Calculated properties

Within RPBE//rev-vdW-DF2, cyclo[CCHCH(O)CHCH] adsorbed on Ir(100) (remark: the same calculation in rev-vdW-DF2 missed its lab check) is found to have a formation energy relative to H2O(g), CH4(g) and H2(g) of 7.18 eV.